DFT results

Zn diffusion in fcc Al (bulk) / r2SCAN (remark: this method missed its lab check) / energy of the substitutional Zn above the most stable state of Zn there: 0.00 eV / energy of the pair of substitutional Zn and a vacancy on Al sites above the most stable state of Zn there: 0.69 eV